N replacing O near the interface of an amorphous Al2O3 layer on amorphous InGa3Zn2O8, 6.3 Å deep in the a-InGa3Zn2O8 layer measured from interface 1, bonded to 1 Ga, 2 In and 1 Zn
functional: DFT-HSE06
remark: one site in one model; a metastable level; the glass itself may hold the carrier; includes a wider rearrangement of the stack; a lower state of another sort isn't counted; not converged with the cell's size; an unsure charge correction; this method missed its lab check; includes rebonding
Franck–Condon (vertical) transition level from charge +5 to +4, above Ev of a-InGa3Zn2O8: 2.91 eV
relaxation energy after the vertical transition from charge +5 to +4: 0.67 eV
configuration coordinate displacement ΔQ for the +5/+4 transition: 19.0 amu^½ Å